Computed values

CaPb₂Te₃ (#71), uniaxially strained by -1% along [010] by DFT-PBEsol => directional harmonic mean hole mass ⟨1/m_h*⟩⁻¹ 0.148 mₑ, strain energy 1.312 meV per atom, uniaxial stress (tension positive) -1.233 GPa